With r2SCAN, with a core hole, we obtain for Ho2AlSi2 (Immm) a mean Al 2p3/2 binding energy with a core hole of 72.36 eV and a range of the Al 2p3/2 binding energies over the sites of 0.00 eV.